Simulation summary

At the r²SCAN level, the N interstitial (N_{i}) in PtSi64 in R-3m, #166 shows an excess volume of the cell with one added N atom over the pristine cell of 8.5 Å³ and a Δμ_tot of the cell upon incorporation of a single N atom of 0.00 Bohr magnetons.
According to RPBE, the (112) surface of BaAu3Si in I4mm (remark: on the Si side of (112), O next to Ba, H to Ba and Si) has a RPBE activation energy for H2O dissociation from the gas phase of 0.19 eV, a RPBE activation energy for H2O* dissociation of 0.70 eV and a RPBE energy of the H2O dissociation transition state relative to the gas-phase molecule and clean surface of 0.193 eV.